Formula; Symmetry; Theory; Result
LiNiGa2; Fm-3m; r²SCAN; "mass density 6.84 g/cm3; cohesive energy 3.36 eV/atom; DOS at the Fermi level 0.23 per eV per atom"
Zr2Tc3Co; R-3m; r²SCAN; "mass density 9.08 g/cm3; E_hull (compound itself excluded from the hull) 5 meV per atom; cohesive energy 6.14 eV/atom; DOS at the Fermi level 0.83 per eV per atom"